KVHFI2 in Pmmm was studied in GGA-PBEsol, where its total magnetic moment per atom equals 0.3 μB per atom.

Within rMS-RPBEl, PbCr2O5 in P2_1/m, monoclinic (remark: not the ground state) is found to have a total magnetic moment per atom of 0.0 μB per atom.

Within HSE, D019 WCo3 (+2.4% (0001) biaxial strain) is found to have a total magnetic moment per atom of 0.8 μB per atom.

Fe3Co4Sn2 in P-3m1, trigonal (constrained to the Fe3Co4Ge2 lattice) was studied in HISS, where its total magnetic moment per atom equals 1.6 μB per atom.

Within r²SCAN+rVV10, Ge2MnTe4 in R-3m (+1% biaxial strain in the (0001) plane) is found to have a total magnetic moment per atom of 0.5 μB per atom.

Within WC, titanium(III) phosphide (TiP) in I4_1md, tetragonal is found to have a total magnetic moment per atom of 0.2 μB per atom.

NiC2N2SeS in Cm (spins up-up-down) was studied in mTASK, where its total magnetic moment per atom equals 0.1 μB per atom.

RaMnTeO6 in P312, trigonal (4 GPa) was studied in SCAN, where its total magnetic moment per atom equals 0.3 μB per atom.

MnAg2 in C2/m, monoclinic was studied in AM05, where its total magnetic moment per atom equals 0.0 μB per atom.

Within GGA-PBEsol, Li2CrI4 in C2/m, monoclinic is found to have a total magnetic moment per atom of 0.0 μB per atom.

Within HSE, Co5Pt4Ni in Pmmm, orthorhombic is found to have a total magnetic moment per atom of 1.3 μB per atom.

Within r²SCAN+rVV10, Co3Ga2SnGe in C2/c, monoclinic (FM spin arrangement) is found to have a total magnetic moment per atom of 0.2 μB per atom.

Mn2PtPdNi4 in Pmm2 was studied in GGA-PBEsol, where its total magnetic moment per atom equals 1.2 μB per atom.

ordered ScZr0.5Ti0.5Co2 in P4/mmm, tetragonal was studied in LDA, where its total magnetic moment per atom equals 0.2 μB per atom.

Within LDA, La2VAlO6 in P4/mmm, tetragonal is found to have a total magnetic moment per atom of 0.2 μB per atom.

Within GGA-PBEsol, PtCo2Pd in P3m1 is found to have a total magnetic moment per atom of 1.0 μB per atom.

Within LAK, KTlMnSnI6 in R3, rhombohedral is found to have a total magnetic moment per atom of 0.5 μB per atom.

Within GGA-PBEsol, U3RuRh2Sn3 in P-6 (+1% biaxial strain in the (0001) plane) is found to have a total magnetic moment per atom of 0.6 μB per atom.

Fe2CoNi9 in P4/mmm was studied in SCAN+rVV10, where its total magnetic moment per atom equals 1.2 μB per atom.

Ir3Co4Rh in P4mm, tetragonal (3 GPa) was studied in GGA-PBEsol, where its total magnetic moment per atom equals 0.7 μB per atom.

Within HSE, Sr3NiN2O in P4/mmm, tetragonal (+1.5% (001) biaxial strain, out-of-plane dimension fixed) is found to have a total magnetic moment per atom of 0.0 μB per atom.

Within HSE, Pd2NiIn in P4/mmm, tetragonal (constrained to the Pd2AuIn lattice) is found to have a total magnetic moment per atom of 0.3 μB per atom.

Pd6NiAg in P4/mmm, tetragonal (ε = +1% along [001], all other strain components zero) was studied in WC (remark: doubtful), where its total magnetic moment per atom equals 0.2 μB per atom.

TiNbMo2O6 in R3 (at 10 GPa) was studied in GGA-PBEsol, where its total magnetic moment per atom equals 0.0 μB per atom.

Gd2B3C2 in Cmmm, orthorhombic (ε = +1.5% along [001], all other strain components zero) was studied in r²SCAN, where its total magnetic moment per atom equals 2.1 μB per atom.

Cr4AgHgSe8 in F-43m, cubic (up-up-down-down spin configuration) was studied in r²SCAN, where its total magnetic moment per atom equals 0.0 μB per atom.

Ti4Mn3Pd in P4/mmm, tetragonal (+0.8% uniaxial strain parallel to [110]) was studied in r²SCAN (remark: doubtful), where its total magnetic moment per atom equals 0.2 μB per atom.

C2CuN2Se2 in C2/m (at 0.5 GPa) was studied in r²SCAN+D4 (remark: doubtful), where its total magnetic moment per atom equals 0.1 μB per atom.

NaAc2FeO6 in Fm-3m, cubic was studied in r²SCAN (remark: not the ground state), where its total magnetic moment per atom equals 0.3 μB per atom.

CrTi2SiC4 in P3m1, trigonal was studied in WC, where its total magnetic moment per atom equals 0.2 μB per atom.

Within r²SCAN, BaMoPO6 in P-31c, trigonal is found to have a total magnetic moment per atom of 0.1 μB per atom.

Within r²SCAN, IrCo4Ni2 in R3m, rhombohedral (-2% (0001) biaxial strain) is found to have a total magnetic moment per atom of 1.3 μB per atom.